Calculated properties

tetragonal Co₂NbGe₂ [I4/mmm, No. 139] / PBEsol / DOS within ~0.2 eV of E_F 0.620 states/eV per atom / Voigt–Reuss–Hill shear modulus 79.24 GPa / isotropic Young's modulus in the Voigt–Reuss–Hill (VRH) scheme 209.7 GPa / C11 283.2 GPa / C12 153.8 GPa / C13 145.6 GPa